Cr2GaC in R3m, (11-20) surface, 5.6 Å film | PET-OMat-S (machine-learned potential) | E_surf: 2.32 J/m2
Co4Pt3Ni in Immm, (010) surface, 7.5 Å film | MACE-MPA-0 (machine-learned potential) | E_surf: 2.15 J/m2
ordered Mg0.25Cd0.75Te in Cm, (010)-oriented surface, t_film = 6.9 Å | HSE06 | E_surf: 0.25 J/m2
Pt3Ni in R-3m, (11-20)-oriented surface, t_film = 4.1 Å | HSE03 (remark: doubtful: it includes the strain energy of another functional's geometry) | E_surf: 2.10 J/m2